Calculated properties

formula & space group & system & method & result \\
\hline
lithium molybdenum chromium oxide Li4MoCrO8 & Amm2 & -2.4% uniaxial strain along [010], other dimensions held & DFT-PBEsol & avg. NN distance r_NN 1.781 angstrom; shortest O nearest-neighbour distance 1.641 angstrom; maximum first-shell bond length around oxygen 2.019 angstrom \\
SnSiC2 & R3m & +2.4% biaxial strain in the (0001) plane, other dimensions held & DFT-PBEsol & avg. NN distance r_NN 1.975 angstrom; shortest C nearest-neighbour distance 1.863 angstrom; maximum first-shell bond length around carbon 2.212 angstrom \\